We ran PET-MAD-S 1.6 (machine-learned potential) on monoclinic Bi<sub>2</sub>ScAgLi<sub>2</sub> (space group Cm, monoclinic) and found that its alloy formation enthalpy from the P-3m1 parent compounds Li<sub>3</sub>ScBi<sub>2</sub> and Ag<sub>3</sub>ScBi<sub>2</sub> is -15.63 meV per atom.